{"formula": "rhombohedral Ga₃InLa₄", "sg": "R-3m, No. 166", "xc": "PET-MAD-S 1.6 (machine-learned potential)", "lowest optical phonon at the zone centre (negative if imaginary) [cm⁻¹]": 39.14}
{"formula": "monoclinic PtZr₂Ge", "sg": "P2₁/m, No. 11", "xc": "MACE-MPA-0 (machine-learned potential)", "lowest optical phonon at the zone centre (negative if imaginary) [cm⁻¹]": 68.23}
{"formula": "monoclinic CdLiRbS₂", "sg": "C2/m, No. 12", "xc": "PET-OMAD-S (machine-learned potential)", "lowest optical phonon at the zone centre (negative if imaginary) [cm⁻¹]": 43.74}
{"formula": "tetragonal PtRh₂Ir", "sg": "P4/mmm, No. 123", "xc": "DFT (PBEsol)", "lowest optical phonon at the zone centre (negative if imaginary) [cm⁻¹]": 93.81}
{"formula": "hexagonal CaBaAs₂", "sg": "P-6m2, No. 187", "xc": "PET-OMAD-S (machine-learned potential)", "lowest optical phonon at the zone centre (negative if imaginary) [cm⁻¹]": 95.24}
{"formula": "Ca3STe2", "sg": "P63/mmc", "xc": "PET-OMat-S (machine-learned potential)", "lowest optical phonon at the zone centre (negative if imaginary) [cm⁻¹]": 25.54}
{"formula": "tetragonal Sr₄Sb₂N", "sg": "I4/mmm, No. 139", "xc": "DFT (PBEsol)", "lowest optical phonon at the zone centre (negative if imaginary) [cm⁻¹]": 65.61}
{"formula": "orthorhombic HgCaSrP₂", "sg": "Cmc2₁, No. 36", "xc": "DFT (PBEsol)", "lowest optical phonon at the zone centre (negative if imaginary) [cm⁻¹]": 55.35}
{"formula": "monoclinic TiZr₂S₃Se₃", "sg": "Cm, No. 8", "xc": "rVV10", "lowest optical phonon at the zone centre (negative if imaginary) [cm⁻¹]": -84.58}
{"formula": "tetragonal Cu₂Pt₃W", "sg": "P4/mmm, No. 123", "xc": "DFT (PBEsol)", "lowest optical phonon at the zone centre (negative if imaginary) [cm⁻¹]": 64.63}
{"formula": "Sr3Cd2P4", "sg": "C2/m", "xc": "DFT (PBEsol)", "lowest optical phonon at the zone centre (negative if imaginary) [cm⁻¹]": 79.06}
{"formula": "CsAgTeS3", "sg": "P21/c", "xc": "DFT (PBEsol)", "lowest optical phonon at the zone centre (negative if imaginary) [cm⁻¹]": 27.41}
{"formula": "trigonal Sn₂Zn₂SrBa", "sg": "P-3m1, No. 164", "xc": "PET-OMAD-S (machine-learned potential)", "lowest optical phonon at the zone centre (negative if imaginary) [cm⁻¹]": 60.38}
{"formula": "InAl4N2P3", "sg": "R3m", "xc": "DFT (PBEsol)", "lowest optical phonon at the zone centre (negative if imaginary) [cm⁻¹]": 56.68}
{"formula": "rhombohedral CuAgCo₂", "sg": "R3m, No. 160", "xc": "DFT (PBEsol)", "lowest optical phonon at the zone centre (negative if imaginary) [cm⁻¹]": 66.48}
{"formula": "hexagonal Al₃Pd₂IrY₃", "sg": "P-62m, No. 189", "xc": "PET-OMAD-S (machine-learned potential)", "lowest optical phonon at the zone centre (negative if imaginary) [cm⁻¹]": 87.21}
{"formula": "rhombohedral W₂Zr₂C₃", "sg": "R-3m, No. 166", "xc": "PET-OMat-S (machine-learned potential)", "lowest optical phonon at the zone centre (negative if imaginary) [cm⁻¹]": 74.55}
{"formula": "ZrSnS4", "sg": "C2/c", "xc": "DFT-LDA", "lowest optical phonon at the zone centre (negative if imaginary) [cm⁻¹]": 37.80}
{"formula": "hexagonal BiSn₂Cu₃", "sg": "P6₃/mmc, No. 194", "xc": "DFT (PBEsol)", "lowest optical phonon at the zone centre (negative if imaginary) [cm⁻¹]": 40.62}
{"formula": "CaYAgS3", "sg": "P21/m", "xc": "MACE-MPA-0 (machine-learned potential)", "lowest optical phonon at the zone centre (negative if imaginary) [cm⁻¹]": 54.09}
{"formula": "tetragonal Ni₂PdFe₂", "sg": "P4/mbm, No. 127", "xc": "MACE-MPA-0 (machine-learned potential)", "lowest optical phonon at the zone centre (negative if imaginary) [cm⁻¹]": 62.75}
{"formula": "hexagonal GaHf₂N", "sg": "P6₃/mmc, No. 194", "xc": "DFT (PBEsol)", "lowest optical phonon at the zone centre (negative if imaginary) [cm⁻¹]": 57.69}
{"formula": "trigonal Al₃AgTi₂", "sg": "P3m1, No. 156", "xc": "DFT (PBEsol)", "lowest optical phonon at the zone centre (negative if imaginary) [cm⁻¹]": 54.94}
{"formula": "rhombohedral Co₃RhRu₃", "sg": "R3m, No. 160", "xc": "DFT (PBEsol)", "lowest optical phonon at the zone centre (negative if imaginary) [cm⁻¹]": 71.49}
{"formula": "trigonal PbCa₂Br₆", "sg": "P-31m, No. 162", "xc": "DFT (PBEsol)", "lowest optical phonon at the zone centre (negative if imaginary) [cm⁻¹]": 24.43}
{"formula": "tetragonal CoBaGe", "sg": "P4/nmm, No. 129", "xc": "DFT (PBEsol)", "lowest optical phonon at the zone centre (negative if imaginary) [cm⁻¹]": 63.66}
{"formula": "Rh2CoSe6", "sg": "C2/m", "xc": "MACE-MPA-0 (machine-learned potential)", "lowest optical phonon at the zone centre (negative if imaginary) [cm⁻¹]": 67.40}
{"formula": "monoclinic BiBaBO₄", "sg": "C2/m, No. 12", "xc": "MACE-MPA-0 (machine-learned potential)", "lowest optical phonon at the zone centre (negative if imaginary) [cm⁻¹]": 33.04}
{"formula": "tetragonal ZnIr₅W₄", "sg": "P4/mmm, No. 123", "xc": "DFT (PBEsol)", "lowest optical phonon at the zone centre (negative if imaginary) [cm⁻¹]": 50.34}
{"formula": "rhombohedral NbZr₃C₂N₂", "sg": "R-3m, No. 166", "xc": "DFT (PBEsol)", "lowest optical phonon at the zone centre (negative if imaginary) [cm⁻¹]": 132.4}
{"formula": "orthorhombic VNbC", "sg": "Pnma, No. 62", "xc": "SevenNet-l3i5 (machine-learned potential)", "lowest optical phonon at the zone centre (negative if imaginary) [cm⁻¹]": 69.20}
{"formula": "orthorhombic HfSr₂S₄", "sg": "Pbam, No. 55", "xc": "DFT (PBEsol)", "lowest optical phonon at the zone centre (negative if imaginary) [cm⁻¹]": 20.91}